* Zr6AlCrO2 (Amm2): DFT-PBEsol density of electronic states g(E) within roughly 0.2 eV on either side of the Fermi level 0.740 states/eV per atom